Simulation summary

Crystal & Case & Theory & Remark & Result \\
\hline
gas-phase dissociative ionization e⁻ + SnMe(NH2)2 → Sn(NH2)2⁺ + CH3 + 2 e⁻ & - & ωB97M-V//ωB97X-D3(BJ) & not checked against measurements & thermochemical threshold energy at 0 K 9.35 eV \\
amorphous In-Ga-Zn oxide (In:Ga:Zn = 1:1:2) & 18 In atoms, defect-free, quenched sample 5 & r²SCAN & not checked against measurements; a learned potential made the glass & mean initial-state In 1s binding-energy shift (of the 11 bonded to 5 O, relative to the mean of all) 0.04 eV; mean initial-state In 1s binding-energy shift (of the 6 bonded to 6 O, relative to the mean of all) -0.11 eV \\
InGaZnO$_4$ in the amorphous phase & O atom (bonded to 1 Ga and 2 Zn; 2.56 Å from the defect) at an O vacancy (charge 0; the missing O was bonded to 1 In, 1 Ga and 2 Zn; nearest metals Ga at 1.8 Å, In at 2.3 Å, Zn at 2.5 Å, Zn at 2.5 Å and Zn at 3.2 Å) & HSE06 on r2SCAN geometries & such values missed their lab check; a learned potential made the glass & quadrupole coupling C_Q of ¹⁷O 4.76 MHz \\
clean TiN(100) & RuO4 adsorbed on a full inhibitor layer of pyridine (bound by pyridine → C5H4N* + ½ H2; 4.5 per nm²), in-plane cell area 1.78 nm², pressure of the gas 10 Pa & transition-state theory on r2SCAN+rVV10 & not checked against measurements; its electronic state is in doubt; the adsorbed precursor is ionized, so this holds only at about one per cell; with estimated vibrations & log10 of the equilibrium fractional coverage by the intact molecule, ignoring reactions (250 °C) 0.0 \\
individual magnesium atom on a bare (0001)-oriented alpha-Al$_2$O$_3$ substrate & unreacted with the surface & r2SCAN+rVV10 & this method missed its lab check & binding energy against the free atom (positive if bound) 1.70 eV \\
the gas-phase dissociative electron attachment e⁻ + GeCl3(NHtBu) → GeCl2(NHtBu) + Cl⁻ & - & ωB97M-V//ωB97X-D3(BJ) & not checked against measurements & thermochemical threshold energy at 0 K 0.27 eV \\
amorphous In-Ga-Zn oxide (In:Ga:Zn = 2:1:1) & O atom (bonded to 3 In and 1 Ga; to 2 In and 1 Ga without the defect; 2.71 Å from the defect) at interstitial H (charge -1; as a hydroxyl; nearest metals Ga at 2.5 Å, Ga at 2.6 Å, In at 2.7 Å, In at 2.7 Å and In at 2.8 Å) & r²SCAN & not checked against measurements; a learned potential made the glass; metals trap two of the electrons, and in HSE06 such forms are almost never as stable as charge +1; includes a lasting rearrangement of the glass; without the cell's charged background, about 0.2 eV higher per unit of positive charge; with the core hole its sign may differ & initial-state O 1s binding-energy shift (relative to its element's mean in the defect-free film) 0.13 eV; initial-state O 1s binding-energy shift (relative to the same atom without the defect) 0.45 eV \\
gaseous Ru(allyl)(CO) & name: (allyl)(carbonyl)ruthenium & ωB97M-V//ωB97X-D3(BJ) & - & change in the cation's energy on relaxing from the neutral's geometry -0.65 eV \\